Computed values

Formula	Symmetry	Theory	Remark	Enthalpy of formation [eV atom⁻¹]
HfCrN	P4/nmm	DFT-r2SCAN	-	-1.14
HfSe4Sr2	I4/mmm	DFT-HSE06	-	-1.81
BaHgSb2	P4/nmm	TM	doubtful: it includes the strain energy of another functional's geometry	-0.58
Ge10SiSn5	P3m1	MACE-MPA-0 (machine-learned potential)	-	0.07
GaKOTe	Pmm2	r2SCAN+D4	doubtful: it includes the strain energy of another functional's geometry	-1.14
Al2NiRu	P4/mmm	MACE-MPA-0 (machine-learned potential)	-	-0.70
ThCu2P2	P-3m1	DFT-PBEsol	-	-0.80
Mg2WN3	C2/c	SevenNet-l3i5 (machine-learned potential)	-	-0.78
MgPtSn	F-43m	DFT-HSE06	-	-0.77
SrBi4O6Br2	I4/mmm	optB86b-vdW	doubtful: it includes the strain energy of another functional's geometry	-1.64
AlCNi2Ru	P4/mmm	WC	doubtful: it includes the strain energy of another functional's geometry	-0.21
Pb2MgSbBi	Cmc21	SCAN	doubtful: it includes the strain energy of another functional's geometry	-0.09